DFT results

A large single-layer 2D island on the (111) terrace of Ni in Fm-3m (unreconstructed, Wulff shape at 0 K from the A step (close-packed, with a square microfacet), the B step (close-packed, with a triangular microfacet) and the open step along [11-2]) was studied in RPBE on rescaled PBEsol geometries (remark: the same calculation in r2SCAN+rVV10 missed its lab check), where its island aspect ratio (maximum width/minimum width) equals 1.15, its proportion of the island's total edge length formed by A-type steps equals 43 %, its proportion of the island's edge length made up of B-type steps equals 57 % and its ratio of total open [11-2] step length to island perimeter, L_open/L_tot equals 0.0 %.